Computed values

Formula & Space group & System & Theory & Theoretical electronic band gap [eV] \\
\hline
Pb3Sn2SSe4 & R3m & under biaxial strain of -4.5% in the (0001) plane & DFT-HSE06 & 0.00 \\
4H-GeC & P63mc & -3% uniaxial strain along [0001] & DFT-HSE06 & 2.75 \\